| Compound | Space group | Case | Theory | Remark | DOS within ~0.4 eV of E<sub>F</sub> [states/eV per atom] |
|---|---|---|---|---|---|
| Ta-Nb-W-Mo compound TaNb<sub>2</sub>W<sub>4</sub>Mo | Pmmm | - | r2SCAN | - | 0.511 |
| rock-salt hafnium carbide | Fm-3m | substitutional rhenium impurity at the hafnium site, 1 in every 16 substituted | SOGGA | - | 0.268 |
| LaY2In3 | P4/mmm | Hg substituting for In (14-fold site), 1 in 12 | PBEsol | - | 0.652 |
| Pd-Au-In compound PdAuIn<sub>2</sub> | P4/mmm | - | HSE06 | doubtful | 0.223 |